Simulation summary

r²SCAN gives ZrNb<sub>5</sub>Mo<sub>10</sub> [No. 74] (middle dopant pair) a shortest distance between the two Zr atoms of 4.542 Å. r²SCAN gives ZrW<sub>6</sub>B<sub>7</sub> [No. 2] (pair in the close arrangement) a shortest distance between the two Zr atoms of 2.838 Å. PBEsol predicts that ZrIn<sub>7</sub>S<sub>8</sub> [No. 1] (middle dopant pair) has a shortest distance between the two Zr atoms of 3.426 Å. r²SCAN predicts that Zr<sub>2</sub>Rh<sub>25</sub> [No. 139] (middle dopant pair) has a shortest distance between the two Zr atoms of 3.802 Å. r²SCAN predicts that ZrV<sub>7</sub>C<sub>4</sub>S<sub>4</sub> [No. 164] (middle dopant pair) has a shortest distance between the two Zr atoms of 4.391 Å.